Computed values

compound, system, functional, remark, result
"near-interface V_O, SiO2 on Si-strained Si0.75Ge0.25(110)", "0.3 Å into the amorphous SiO2 from interface 1, at a site bonded to 2 Si", hybrid DFT (HSE06), one site in one model; one charge is only metastable; includes a wider rearrangement of the stack; this method missed its lab check, "E(0/-2) − EV, with EV of amorphous SiO2 5.60 eV; trap level (0/-2) below EC of a-SiO2 1.87 eV; Et − Ev (-1/-2), Si0.75Ge0.25 0.96 eV; thermodynamic transition level (-1/-2), energy below the conduction band edge of Si0.75Ge0.25 -0.07 eV; E(-1/-2) − EV, with EV of amorphous SiO2 4.77 eV; trap level (-1/-2) below EC of a-SiO2 2.70 eV"
"slab model of the orthorhombic Pca21 ZrO2 (100) surface (free-standing, 6 cation layers)", "polar axis c, 1×2 cell, bare, doped with 1 Ba for Zr and 1 O vacancy per 51 Å² cell, dopants in the outermost cation layer", LDA on r2SCAN+rVV10 geometries, the same calculation in r2SCAN+rVV10 missed its lab check; the doped film is only metastable, "ΔE(Ba, middle → segregated site), negative if favorable -2.693 eV per Ba"